Computed values

* NbPdSi [Pnma]: r2SCAN E_f -0.71 eV/atom
* bismuth metasilicate (Bi2SiO5) [Cmc21, no. 36]: HSE06 E_f -1.82 eV/atom
* Cs4BaCl6 [R-3c, no. 167]: r2SCAN+rVV10 E_f -2.48 eV/atom
* ScPt2 [I41/amd]: r2SCAN E_f -1.22 eV/atom
* Hf6Zr3N [R-3m]: r2SCAN+rVV10 E_f -0.43 eV/atom
* Ti5Sn3 [Pnma, no. 62], NSP calculation: r2SCAN+rVV10 E_f -0.40 eV/atom
* D019 Fe3Ga: r2SCAN E_f -0.09 eV/atom
* AlTi7N8 [Fm-3m, no. 225]: PBEsol E_f -1.80 eV/atom
* LaAlH6 [R-3m, no. 166]: HSE06 E_f -0.40 eV/atom
* Ti2MoIn [Fm-3m]: r2SCAN E_f -0.20 eV/atom
* pyrite-type platinum dibismuthide: r2SCAN+rVV10 E_f -0.27 eV/atom
* BeSiSb2 [P-4m2]: r2SCAN+rVV10 E_f 0.05 eV/atom
* Na3Mg2SbS6 [C2/m]: r2SCAN+rVV10 E_f -1.21 eV/atom
* SnGeTe2 [R3m, no. 160], NSP calculation: r2SCAN E_f -0.13 eV/atom
* NiGa2Se4 [C2, no. 5]: r2SCAN E_f -0.57 eV/atom
* SrCaSn [Pnma, no. 62]: optB86b-vdW E_f -0.74 eV/atom